| Formula | Symmetry | System | Functional | Mean density of states in a window of roughly ±0.2 eV centred on EF [states/eV per atom] |
|---|---|---|---|---|
| AgLaMg4 | P4/mmm, no. 123 | cell parameters taken from Mg4ScAg | HSE | 0.455 |